First-principles data

## the aqueous equilibrium [Mn(NH2OH)(H2O)5]²⁺ + NH2OH ⇌ [Mn(NH2OH)2(H2O)4]²⁺ + H2O, ligand, in any protonation state: hydroxylamine
ωB97M-V/SMD//B3LYP-D4 with 12 explicit outer waters results
remark: this method missed its lab check; the method's mean absolute error on like measurements is 1.8 log units
log10 of the binding constant at 25 °C: 1.2
standard Gibbs energy of reaction at 25 °C: -6.9 kJ/mol

## [Co(H2O)6]²⁺ + C6H4O2²⁻ = [Co(C6H4O2)(H2O)4] + 2 H2O (aqueous), ligand, in any protonation state: catecholate
PBE0-D3(BJ)/SMD//B3LYP-D4 with no outer waters results
remark: the same calculation in ωB97M-V/SMD missed its lab check; the method's mean absolute error on like measurements is 8.8 log units
log10 of the binding constant at 25 °C: 23.8

## HS⁻ binding to [In(H2O)6]³⁺ in water (giving [In(HS)(H2O)5]²⁺ + H2O), ligand, in any protonation state: sulfide
DLPNO-CCSD(T)/CBS//B3LYP-D4 plus ωB97M-V/SMD solvation with no outer waters results
remark: the same calculation in ωB97M-V/SMD missed its lab check; the method's mean absolute error on like measurements is 9.5 log units
log10 of the binding constant at 25 °C: 22.6

## reaction [Co(NH3)2(H2O)4]³⁺ + NH3 ⇌ [Co(NH3)3(H2O)3]³⁺ + H2O in aqueous solution
r2SCAN-D4/SMD//B3LYP-D4 with 12 explicit outer waters results
remark: the same calculation in ωB97M-V/SMD missed its lab check; the method's mean absolute error on like measurements is 1.9 log units; a species may have a lower form
log10 of the binding constant at 25 °C: 6.5

## aqueous equilibrium [Co(HO2)2(H2O)3] + HO2⁻ ⇌ [Co(HO2)3(H2O)3]⁻, ligand, in any protonation state: peroxide
r2SCAN-D4/SMD//B3LYP-D4 with 12 explicit outer waters results
remark: the same calculation in ωB97M-V/SMD missed its lab check; the method's mean absolute error on like measurements is 1.9 log units
log10 of the binding constant at 25 °C: 4.2

## the aqueous equilibrium [Al(H2O)6]³⁺ + C2H3O3⁻ ⇌ [Al(C2H3O3)(H2O)4]²⁺ + 2 H2O, ligand, in any protonation state: glycolate
PBE0-D3(BJ)/SMD//B3LYP-D4 with no outer waters results
remark: the same calculation in ωB97M-V/SMD missed its lab check; the method's mean absolute error on like measurements is 8.8 log units
log10 of the binding constant at 25 °C: 11.6

## displacement of 3 H2O from [FeCl3(H2O)3] by Cl⁻ to yield [FeCl4]⁻ in water
ωB97M-V/SMD//B3LYP-D4 with 12 explicit outer waters results
remark: this method missed its lab check; the method's mean absolute error on like measurements is 1.8 log units
log10 of the binding constant at 25 °C: -7.4
standard Gibbs energy of reaction at 25 °C: 42.3 kJ/mol

## formation of [In(HCO3)(OH)(H2O)4]⁺ and H2O from [In(H2O)6]³⁺ and CO3²⁻ in aqueous solution, ligand, in any protonation state: carbonate
PBE0-D3(BJ)/SMD//B3LYP-D4 with no outer waters results
remark: the same calculation in ωB97M-V/SMD missed its lab check; the method's mean absolute error on like measurements is 8.8 log units
log10 of the binding constant at 25 °C: 28.1